* MgAlNbWN$_{4}$ (Pbcm): DFT-r2SCAN ρ$_{calc}$ 8.35 g cm⁻³, E$_{hull}$ (compound itself excluded from the hull) 71 meV per atom, cohesive energy (E$_{coh}$) 6.07 eV per atom
* MnSc$_{2}$S$_{4}$ (Fd-3m): DFT-r2SCAN ρ$_{calc}$ 3.04 g cm⁻³, E$_{hull}$ (compound itself excluded from the hull) -14 meV per atom, cohesive energy (E$_{coh}$) 5.20 eV per atom [observed: density 3.03 g/cm³ (spinel)]
* TiMnH (P4/mmm), no spin: DFT-r2SCAN ρ$_{calc}$ 6.02 g cm⁻³, cohesive energy (E$_{coh}$) 3.57 eV per atom, D(E$_{F}$) 0.187 per eV per atom
* Be19B2C9 (P63mc): DFT-PBEsol ρ$_{calc}$ 2.48 g cm⁻³, E$_{hull}$ (compound itself excluded from the hull) 33 meV per atom, D(E$_{F}$) 0.02 per eV per atom
* ZnTa$_{2}$O$_{5}$ (Cmmm): DFT-r2SCAN ρ$_{calc}$ 7.55 g cm⁻³, E$_{hull}$ (compound itself excluded from the hull) 44 meV per atom, cohesive energy (E$_{coh}$) 6.61 eV per atom, D(E$_{F}$) 0.07 per eV per atom
* OsSb$_{2}$O$_{7}$ (P2$_{1}$/c): r2SCAN+rVV10 ρ$_{calc}$ 8.14 g cm⁻³, E$_{hull}$ (compound itself excluded from the hull) 19 meV per atom, cohesive energy (E$_{coh}$) 4.78 eV per atom, D(E$_{F}$) 0.08 per eV per atom
* Zr$_{9}$C (P-3m1): DFT-r2SCAN ρ$_{calc}$ 6.37 g cm⁻³, E$_{hull}$ (compound itself excluded from the hull) 24 meV per atom, cohesive energy (E$_{coh}$) 6.08 eV per atom, D(E$_{F}$) 0.63 per eV per atom
* Hg$_{3}$BeS$_{4}$ (P1): r2SCAN+rVV10 ρ$_{calc}$ 7.23 g cm⁻³, E$_{hull}$ (compound itself excluded from the hull) 77 meV per atom, cohesive energy (E$_{coh}$) 2.72 eV per atom
* Cu$_{2}$MnIn$_{2}$V$_{4}$O$_{16}$ (C2/m): r2SCAN+U ρ$_{calc}$ 4.78 g cm⁻³, E$_{hull}$ (compound itself excluded from the hull) 64 meV per atom
* HfO(NO3)2 (P21): r2SCAN+rVV10 ρ$_{calc}$ 4.45 g cm⁻³, E$_{hull}$ (compound itself excluded from the hull) 35 meV per atom, cohesive energy (E$_{coh}$) 4.92 eV per atom
* BiCu3O4 (P-1): r2SCAN+rVV10 ρ$_{calc}$ 7.33 g cm⁻³, E$_{hull}$ (compound itself excluded from the hull) 111 meV per atom, cohesive energy (E$_{coh}$) 4.11 eV per atom
* TiFe2Ni4Zn2Al3 (P-3m1): DFT-r2SCAN ρ$_{calc}$ 6.94 g cm⁻³, E$_{hull}$ (compound itself excluded from the hull) 76 meV per atom, cohesive energy (E$_{coh}$) 4.24 eV per atom, D(E$_{F}$) 0.56 per eV per atom
* Fe$_{2}$AlGe (Fm-3m): DFT-r2SCAN ρ$_{calc}$ 7.46 g cm⁻³, E$_{hull}$ (compound itself excluded from the hull) 211 meV per atom, D(E$_{F}$) 0.55 per eV per atom
* Ti$_{2}$GaSi (P4/mbm), NM calculation: DFT-r2SCAN ρ$_{calc}$ 5.17 g cm⁻³, cohesive energy (E$_{coh}$) 4.70 eV per atom, D(E$_{F}$) 0.947 per eV per atom
* C14 ZrAl2 (P63/mmc): DFT-PBEsol ρ$_{calc}$ 4.64 g cm⁻³, D(E$_{F}$) 0.36 per eV per atom [observed: density 4.56 g/cm³ (C14, MgZn2 type Laves phase, calculated from X-ray cell)]
* TaAu$_{2}$ (P6/mmm): DFT-r2SCAN ρ$_{calc}$ 18.59 g cm⁻³, E$_{hull}$ (compound itself excluded from the hull) 43 meV per atom, cohesive energy (E$_{coh}$) 4.99 eV per atom, D(E$_{F}$) 0.27 per eV per atom